Simulation summary

With r²SCAN+rVV10, we obtain for a surface Ir atom (bonded to 9 Ir, and to Cl and W of the adsorbate; 0.1 Å above the adsorbate-free surface's top heavy atom) beside reacted WOCl4 (split into Cl3OW (on Ir) and Cl (on Ir)) on adsorbate-free Ir (111) facet (adsorption density 0.98 nm⁻²) (remark: other products may be lower) a min. Ir-Ir bond distance of 2.68 Å, a largest bond length d(Ir–Ir) of 2.79 Å, an interatomic distance of the Ir-Cl bond (substrate to adsorbate) of 2.45 Å and an interatomic distance of the Ir-W bond (substrate to adsorbate) of 3.03 Å.